First-principles data

GGA-PBEsol gives thallium gallium antimonide (TlGaSb2) [No. 115] a compression modulus of 43 GPa.